- gaseous GeF(dmamp), name: (1-dimethylamino-2-methyl-2-propoxo)fluorogermanium: r²SCAN-D4//ωB97X-D3(BJ) (remark: not checked against measurements) vertical IP 8.42 eV, adiabatic ionisation energy 7.88 eV
- gas-phase dissociative ionization e⁻ + Sb(OEt) → Sb + OEt⁺ (rearranged) + 2 e⁻: r²SCAN-D4//ωB97X-D3(BJ) (remark: not checked against measurements) thermodynamic threshold (T = 0 K) 8.82 eV
- Si-doped monoclinic HfO₂ (P21/c) with 6.25% of cation sites substituted, lattice-matched to the polar phase's (111) plane under +1% biaxial strain, own minimum-energy orientation, cation disorder from a single Hf₃₀Si₂O₆₄ SQS: GGA-PBEsol (remark: not checked against measurements; the monoclinic phase is strongly distorted) energy above the polar Pca2_1 film 13.7 meV per formula unit
- adsorbate-free Cu (111) facet, Si atom (in Cl2HSi; bonded to H and 2 Cl, and to 3 Cu of the surface) of reacted SiHCl3 (split into Cl2HSi (on Cu) and Cl (on Cu)), adsorbed at an areal density of 1.14/nm²: RPBE ΔSCF on r²SCAN+rVV10 geometries (remark: not checked against measurements; other products may be lower) ΔBE(Si 2p3/2) vs. Si bonded to H and 3 Cl in SiHCl₃(g) (adsorbate-free surface work function added) -3.91 eV
- the reaction Al(CH3)3Cl* + Rh(PF3)2* → Rh(CH3)(PF3)2* + Al(CH3)2Cl* on Rh(211): harmonic transition-state theory on rev-vdW-DF2 (remark: this method missed its lab check on barriers; only an estimate, as no saddle converged) log10(k_rev/s⁻¹) at 300 °C, per site at unit coverages -4.3
- gas-phase reaction Ti(OiPr)4 + HF → TiF(OiPr)3 + iPrOH: PBE0-D3(BJ) absolute wavenumber of the transition state's imaginary normal mode 381 cm^-1, internuclear distance of the partially broken F-H bond in the activated complex 1.118 Å, internuclear distance of the partially broken Ti-O bond in the activated complex 1.978 Å, O-H distance of the forming bond at the TS 1.216 Å, Ti-F distance of the forming bond at the TS 2.229 Å
- a-InGaZnO₄, O atom (bonded to 2 In, 1 Ga and 1 Zn; 3.67 Å from the defect) at interstitial H (charge +1; as a hydroxyl; nearest metals Zn at 2.3 Å, In at 2.5 Å, Zn at 2.6 Å, Ga at 2.6 Å and Zn at 2.8 Å): r²SCAN (remark: not checked against measurements; a learned potential made the glass; without the cell's charged background, about 0.2 eV higher per unit of positive charge; with the core hole its sign may differ) initial-state O 1s core-level shift (CLS) from the mean O binding energy in the defect-free film 0.24 eV, O 1s BE shift (initial state only, same atom, defective minus pristine) -0.02 eV
- clean GaN (10-10), reaction Be (adatom) + Ga (top layer) → Be (top layer) + Ga (adatom) (incorporation of an adatom), surface supercell of 1.32 nm²: rev-vdW-DF2//r²SCAN+rVV10 (remark: not checked against measurements) incorporation energy (negative if favourable) -2.16 eV
- monoclinic ZrO2 in P21/c, interstitial P: G₀W₀@r²SCAN + r²SCAN relaxation energies (remark: a lower state may be missing; the host's gap may be too narrow; not converged with the cell's size; not checked against measurements) transition level ε(+3/+1) measured from the VBM 3.19 eV, transition level ε(−1/−3) measured from the VBM 4.43 eV
- amorphous Al2SiO5, reaction Al-O + HF → Al-F + H-O of one molecule with one Al-O bond, at one 1.75 Å bond picked as typical, with the attacked Al bonded to 4 O, and the leaving O to 3 Al at angles of 93° and 146° to the bond, in the product: r²SCAN+rVV10 (remark: a learned potential made the glass; other bonds change too) Al(attacked)–O(leaving) distance 3.08 Å, distance between the attacked Al and the F of the molecule 1.74 Å, d(F_molecule–H_transferred) 3.20 Å, distance of the transferred hydrogen atom from the leaving oxygen atom 0.98 Å
- aqueous cleavage of the Ge-O bond of Ge(OH)3-OSiH3 (a cluster model of SiGe's oxide) by two HF, 3 additional explicit water molecules, 1 M preassociated etchant, alternative associative pathway, not the lowest path found: ωB97M-V/C-PCM//B3LYP-D4 (remark: this method missed its lab check) ΔG‡(25 °C, largest rise from reactants or any earlier minimum) 44.6 kJ/mol
- diamond cubic silicon in Fd-3m, N–N defect pair (Nᵢ–N_{Si}), charge 0, C2 symmetry, local vibrational mode: the highest of 4, shared by the defect's N and N: PBEsol at r²SCAN's lattice harmonic vibrational frequency (64-site supercell, single k-point) 780 cm^-1
- a free-standing (001) film of 6 cation layers cut from polar orthorhombic (Pca21) HfO2, polar axis c, 1×2 cell, with 2 × (OH⁻ added on the positive face and H⁺ added on the negative face), doped with 1 La for Hf and 1 F for O per 52 Å² cell, dopants in the outermost cation layer at the polarization's positive face: r²SCAN+rVV10 (remark: not checked against measurements) solution energy (taking up hexagonal La2O3 and HF and giving off monoclinic HfO2 and H2O) -2.478 eV per La
- gas-phase reaction BH2N(C(CH3)(NCH3))(CH3) → CH3NC(CH3)NCH2 + BH3: ωB97M-V//PBE0-D3(BJ) (remark: not checked against measurements) ΔrH(298 K) 265.9 kJ/mol
- amorphous Al2O3 with 7.2 OH per nm², I atom (bonded to Si; accepting an H bond from O) of intact adsorbed SiH2I2, coverage 0.90 per nm²: HSE06 ΔSCF on r²SCAN+rVV10 geometries (remark: its lab check passed, but had no case like this; one small patch, and a learned potential made the glass; the surface is metastable, as it has a lower form; partly dissociated, with a bond stretched by over 18%; a bond of the surface opens) I 3d5/2 binding energy (referenced to the vacuum level of the adsorbate-free surface, calibrated to one measured line) 625.47 eV
- the gas-phase reaction SiMe3Cl + H2O → SiMe3(OH) + HCl: CCSD(T)//PBE0-D3(BJ) (remark: not checked against measurements; the barrier from the reactants' complex may be much higher) single-step enthalpy of the transition state relative to separated reactants at 298 K 108.2 kJ/mol